DFT results

Compound, Case, Theory, Remark, Result
"2D SnS (monolayer, SnS prototype)", "under +2% uniaxial strain along the armchair direction, zigzag lattice constant fixed, relaxed from a polar initial structure", r2SCAN meta-GGA, not checked against measurements, length of the armchair lattice vector 4.575 Å; a_zigzag 3.946 Å; thickness between the outermost atomic planes 2.92 Å; cation off-centering along the armchair direction 0.561 Å; 2D in-plane polarisation 404 pC/m; metal-ion effective charge averaged over its polar off-centering 4.1 e
"2D SnSe (monolayer, SnS prototype)", "zigzag-direction strain of +2%, laterally clamped, geometry optimization from a polar state", r²SCAN+rVV10, not checked against measurements, length of the armchair lattice vector 4.481 Å; a_zigzag 4.259 Å; thickness between the outermost atomic planes 2.89 Å; cation off-centering along the armchair direction 0.380 Å; 2D in-plane polarisation 299 pC/m; metal-ion effective charge averaged over its polar off-centering 4.7 e
"2D GeSe (monolayer, SnS prototype)", "subjected to -4% biaxial strain, after structural optimization of a polar input geometry", r2SCAN meta-GGA, not checked against measurements, length of the armchair lattice vector 4.563 Å; a_zigzag 3.603 Å; thickness between the outermost atomic planes 2.60 Å; cation off-centering along the armchair direction 0.529 Å; armchair 2D stress σac (positive = tensile) -1.81 N/m; in-plane 2D stress along zigzag (negative if compressive) -3.29 N/m